DFT results

| Formula | Space group | Case | Functional | Surface energy γ [J m-2] |
|---|---|---|---|---|
| InNiTb(11-21) | P-62m | no spin | r2SCAN | 1.20 |
| La2NaO6Sb(011) | P2_1/c | - | r2SCAN | 1.03 |
| α'-O4SiSr2(011) | Pnma | - | r2SCAN | 0.94 |
| ZnAlCrO4 | P4122 | (110) surface | r2SCAN | 1.72 |
| AlO6Ta2(110) | P4_2/mnm | - | r2SCAN | 0.91 |
| S6Ti7(0001) | P6_3/mmc | - | r2SCAN+D4 | 0.21 |
| Hf2MgN2Se2(01-15) | R-3m | - | r2SCAN+rVV10 | 0.92 |
| N3O5Ta3Zn2(010) | Cmc2_1 | - | PBEsol | 0.73 |
| Ge2Mn13(1-10) | P-1 | - | r2SCAN | 1.43 |
| CoSiZr(11-20) | P-62m | no spin | PBEsol | 2.52 |
| CGe2Mo2(0001) | P6_3/mmc | - | r2SCAN | 1.09 |
| Ca9Lu2O12(010) | C2/m | - | r2SCAN | 1.54 |